Compound; Space group; System; Theory; Remark; Result
Sr2RuGa6; P-3; Hg substituting for Ga, 1 in 18; DFT-r2SCAN; -; substitution energy 0.35 eV
Co2CrW; P4/mmm, tetragonal; Hf atom occupying a W lattice site, 1 out of 8; r2SCAN+SOC; -; density of states within about 0.4 eV of the Fermi level 0.841 states/eV per atom
C5Ti4Zr2; C2/m, monoclinic; Na atom occupying a Zr lattice site, 1 out of 6; DFT-r2SCAN; -; "lattice constant a 6.058 Å; lattice constant b 3.498 Å; lattice constant c 13.47 Å; mean distance from the doped site to its 6 nearest neighbours 2.613 Å; change in volume per atom 0.576 %"
Hf2In5 (100); P4/mbm, tetragonal; film thickness 15.3 Å; DFT-r2SCAN; -; work function 3.84 eV
C3Hf2V (110); I4/mmm, tetragonal; film thickness 4.5 Å; DFT-HSE06; -; density of states within about 0.2 eV of the Fermi level 0.246 states/eV per atom
TiF; R-3m; sheet, 1 layer; r2SCAN+D3(BJ); -; work function 4.10 eV
cubic antiperovskite Ca3GeO; Pm-3m; Cl substituting for Ge, 1 in 8; r2SCAN+rVV10; doubtful: the moment doesn't fit the electron count, so bands are partly filled on this k-mesh; "net spin moment of the cell 0.750 μB; largest spin moment on one atom 0.038 μB"
CrSeI; P21/m; -; r2SCAN+SOC; -; net magnetic moment 1.00 μB/atom